Computed values

Calculations on P$_{\mathrm{S}}$ in CuGa$_5$S$_8$ (space group F$\bar{4}$3m, #216) with a hydrogen-like model (on r²SCAN's band mass) (remark: a hydrogen-like estimate) yield a dopant acceptor level above the VBM of 0.06 eV and an energy separation between the deepest defect level and the nearest band edge of 0.06 eV.